DFT results

Calculations on p-type conduction in Rh(SO4)F (space group P-1, #2) with HSE06 with spin–orbit coupling yield a maximum S²σ/τ at room temperature of 14 ×10¹⁰ W/(m K² s), a maximum S²σ/τ at 600 K of 21 ×10¹⁰ W/(m K² s) and a maximum S²σ/τ at 900 K of 25 ×10¹⁰ W/(m K² s).
With r2SCAN+U, we obtain for Zn2V3O8 (space group C2/m) a distance between the nearest vanadium and oxygen atoms of 1.81 Å and a distance between the nearest zinc and oxygen atoms of 1.94 Å.
With r2SCAN, we obtain for K2MoO2(P2O7) (space group C2/c) a phonon cut-off frequency ν_max of 1245 cm-1, a highest Γ-point LO phonon wavenumber of 1245 cm-1, a DOS-weighted average phonon frequency ωav of 446 cm-1, a Debye temperature from the mean lattice vibrational frequency of 855 K, a maximum phonon gap of 142 cm-1 and a vibrational zero-point energy of 82.9 meV/atom.
Calculations on AlPSe2S2 (space group P222) with r2SCAN yield a refractive index na (E ∥ a) of 2.067, a refractive index nb (E ∥ b) of 2.132 and a refractive index for polarisation parallel to the c-axis of 2.005.